Experimentally, GaN (P63mc) has an ionisation energy of 7.5 eV (p-type; sum of electron affinity and band gap). Calculations on beta-gallium nitride(110) surface (slab thickness = 11.3 Å) with BLYP yield an ionization potential of 5.6 eV.
With HSE06, we obtain for ordered Cd0.25Hg0.75S in P-43m, no. 215 a calculated VBM–CBM gap of 0.6 eV.
With PBE, we obtain for neutral Si_Zn in Co3ZnSi5 in P3m1, no. 156 (simulation box of 36 atoms) an electronic density of states near the Fermi level (within about 0.4 eV) of 0.471 states/eV per atom.
Calculations on a two-dimensional structure of ordered In0.75Ga0.25S with PBEsol yield a formation enthalpy of -0.5 eV/atom.
With rSCAN, we obtain for neutral Xe_i in ordered Ge0.125Si0.875 in P3m1, no. 156 (32-atom supercell, Ge-rich conditions) (remark: doubtful: it includes the strain energy of another functional's geometry) a formation energy of 8.4 eV.
With r²SCAN, we obtain for ordered MgS0.6Se0.4(010) surface in Cm, no. 8 (slab thickness = 6.1 Å) a CBM depth below vacuum of 2.8 eV.
Calculations on ScInSiGeO7 in P1, no. 1 with PBEsol (remark: doubtful: it includes the strain energy of another functional's geometry) yield an alloy formation enthalpy from the C2 parent compounds ScInSi2O7 and ScInGe2O7 of 6.992 meV atom⁻¹.
With PBE+D3(BJ), we obtain for Cl_S (next to 3 Sb) in a sheet of ordered BiSbS1.5Te1.5 (on 1 of 6 sublattice sites) (remark: doubtful) a net spin magnetization integrated over the cell of 0.000 μ_B and a maximum site-projected spin moment of 0.000 μ_B.